When a zirconium interstitial defect in diamond cubic elemental silicon (in the lowest form on its migration path) is calculated with PBEsol (remark: the same calculation in r2SCAN missed its lab check), the defect relaxation volume in charge state +1 at E$_F$ = E$_{VBM}$ is 14.1 Å3 and the Ω$_{rel}$ for q = +1 with E$_F$ at the conduction-band minimum is 11.0 Å3. We ran DD-r²SCAN on substitutional selenium on the oxygen site in indium gallium zinc oxide (InGaZnO$_4$) in P2/m, monoclinic (with its cations ordered, in its lowest form at each charge) (remark: not checked against measurements) and found that its defect relaxation volume in charge state +2 at E$_F$ = E$_{VBM}$ is 21.6 Å3, its Ω$_{rel}$ for q = +2 with E$_F$ at the conduction-band minimum is 29.0 Å3, its formation energy shift per percent of tensile biaxial (001) strain, q = +2, at E$_F$ = E$_V$ is 3 meV/% and its linear coefficient of E$_f$(ε) for uniaxial stress in the [100] direction, ε > 0 in tension, charge state +2, ε$_F$ at the VBM is -15 meV/%. When substitutional manganese on the silicon site in zinc-blende SiGe (an ordered alloy, in its lowest form at each charge) is calculated with HSE06 (remark: not checked against measurements), the defect relaxation volume in charge state -1 at E$_F$ = E$_{VBM}$ is 7.5 Å3, the Ω$_{rel}$ for q = -1 with E$_F$ at the conduction-band minimum is 10.3 Å3, the formation energy shift per percent of tensile biaxial (001) strain, q = -1, at E$_F$ = E$_V$ is -51 meV/%, the strain derivative of the defect formation energy for uniaxial stress along [110] (tensile strain positive), charge state -1, E$_F$ at the VBM, minimum over defect orientations is -53 meV/% and the maximum strain derivative of the defect formation energy over orientations, uniaxial tension along [110], charge state -1, Fermi level at the VBM is 4 meV/%. When F on O's site next to interstitial H in HfZrO4 in Pc (an ordered alloy, in its lowest form at each charge) is calculated with HSE06 (remark: not checked against measurements), the relaxation volume in charge state 0 is 2.7 Å3, the strain derivative of the formation energy in charge state 0 under tensile biaxial strain in the (001) plane is -11 meV/% and the dE_f/dε (uniaxial stress ∥ [100], tensile ε > 0, q = 0) is 10 meV/%.